First-principles data

With r²SCAN+rVV10, we obtain for the reaction HfCl4 → HfCl3* + Cl* at a full inhibitor layer of (dimethylamino)trimethylsilane (bound by SiMe3(NMe2) → SiC5H14N* + ½ H2; 2.2 per nm²), less one molecule per cell, on clean Ru(10-10) (cell footprint 0.92 nm²) (remark: r2SCAN+rVV10's magnetism here may be an artefact) a Bader charge of the reacting Ru atom at the transition state of -0.14 e, a Bader charge of the reacting Hf atom at the transition state of 2.06 e and a Bader charge of the reacting Cl atom at the transition state of -0.54 e.
Calculations on the reaction O-H* + HfCp(NMe2)3 → O-Hf(NMe2)3* + CpH (with further changes of bonds; HfCp(NMe2)3 = (cyclopentadienyl)tris(dimethylamido)hafnium) on α-cristobalite SiO2(101) with 4.9 single silanols per nm² (1.63 nm² cell) with ωB97M-V//r²SCAN+rVV10 (remark: not checked against measurements; other bonds change too) yield a reaction energy (from the separated reactants to the separated products) of -2.13 eV.
With transition-state theory on r²SCAN+rVV10, we obtain for bis(ethylcyclopentadienyl)ruthenium adsorbed on a full inhibitor layer of 1,2,4-triazole (bound by triazole → C2H2N3* + ½ H2; 5.4 per nm²), less one molecule per cell, on clean Cu(111) (cell footprint 1.48 nm²) (remark: not checked against measurements; with estimated vibrations) a Arrhenius activation energy of molecular desorption (250 °C) of 0.65 eV, a log10 of the prefactor of molecular desorption in s⁻¹ (250 °C) of 18.2, a log10 of the rate constant of molecular desorption in s⁻¹ (150 °C) of 10.5, a log10 of the rate constant of molecular desorption in s⁻¹ (250 °C) of 12.0 and a log10 of the rate constant of molecular desorption in s⁻¹ (350 °C) of 13.0.
With transition-state theory on rev-vdW-DF2//r²SCAN+rVV10, we obtain for the reaction O-[C3H9Si]* + MoO2Cl2 → O-MoO2Cl* + [C3H9Si]Cl at a full inhibitor layer of (dimethylamino)trimethylsilane (bound by SiMe3(NMe2) + H* → SiC3H9* + C2H7N; 3.1 per nm²) on hydroxylated monoclinic HfO2(-111), with 2.3 terminal OH and 2.3 bridging OH per nm² (1.31 nm² cell, gas at 10 Pa) (remark: not checked against measurements; an unconfirmed saddle; with estimated vibrations) a log10 of the net rate per site in s⁻¹, ignoring competing reactions (250 °C) of -9.2, a log10 of the net rate per site in s⁻¹, ignoring competing reactions (400 °C) of -7.5 and a log10 of the net rate per site in s⁻¹, ignoring competing reactions (550 °C) of -6.5.
Calculations on the reaction MoF6 → MoF5* + F* at a full inhibitor layer of butylphosphonic acid (bound by BuPO3H2 → PC4H10O3* + ½ H2; 5.9 per nm²) on clean Mo(110) (1.54 nm² supercell, gas pressure 10 Pa) with transition-state theory on rev-vdW-DF2//r²SCAN+rVV10 (remark: not checked against measurements; a structure isn't fully relaxed; each molecule is taken to wait as the bound ion; from a constrained structure, not a true saddle; its electronic state is in doubt; the adsorbed precursor is ionized, so this holds only at about one per cell; the inhibitors move aside, over an unknown barrier; with estimated vibrations) yield a log10 of the rate constant of the reaction from the adsorbed state in s⁻¹ (400 °C) of -36.1.
With transition-state theory on r²SCAN+rVV10, we obtain for isopropoxodimethylaluminium adsorbed on a full inhibitor layer of aniline (bound by aniline → C6H6N* + ½ H2; 2.7 per nm²), less one molecule per cell, on bare W(110) (1.48 nm² cell, gas at 10 Pa) (remark: not checked against measurements; with estimated vibrations) a log10 of the equilibrium fractional coverage by the intact molecule, ignoring reactions (250 °C) of 0.0.
Calculations on Mo(CO)6 adsorbed on a full inhibitor layer of thiophene (bound by thiophene → C4H3S* + ½ H2; 3.9 per nm²) on bare TiN(100) (1.78 nm² cell, gas at 10 Pa) with transition-state theory on optB88-vdW//r²SCAN+rVV10 (remark: not checked against measurements; its electronic state is in doubt; with estimated vibrations) yield a log10 of the equilibrium fractional coverage by the intact molecule, ignoring reactions (250 °C) of -6.9.
With transition-state theory on optB88-vdW//r²SCAN+rVV10, we obtain for the reaction Ru(CO)3(tmm·H)* + H2 → Ru(CO)2(tmm·H)(H2)* + CO on amorphous MoO3 with 4.1 OH per nm² (a model of molybdenum's native oxide), carrying the product of O-H* + Ru(tmm)(CO)3 → O-Ru(CO)3(tmm·H)* (1.46 nm² supercell, gas pressure 10 Pa) (remark: not checked against measurements; one patch of a glass that a learned potential made; with estimated vibrations) a Arrhenius activation energy of desorption of the gaseous product (250 °C) of 0.27 eV and a log10 of the rate constant of desorption of the gaseous product in s⁻¹ (250 °C) of 11.1.
Calculations on the reaction Hf(NO3)4 → Hf(NO3)3* + NO3* on native cobalt oxide, modelled as wurtzite CoO(0001) with 5.7 bridging OH/nm² (cell footprint 1.40 nm²) with optB88-vdW//r²SCAN+rVV10 (remark: r2SCAN+rVV10 missed its lab check on barriers; a lower path may exist; this method nearly closes the oxide's gap) yield a transition-state energy (relative to the separated reactants) of -1.91 eV.